{"compound": "wurtzite GaN", "space_group": "P63mc", "system": "Be on Ga's site next to a vacancy of Ga, charge -1, spin 3/2, about C1 symmetry", "method": "r²SCAN on HSE06 geometries", "integrated spin density summed over all Be sites [electrons]": -0.01, "integrated spin density summed over all Ga sites [electrons]": -0.05, "integrated spin density summed over all N sites [electrons]": 3.05}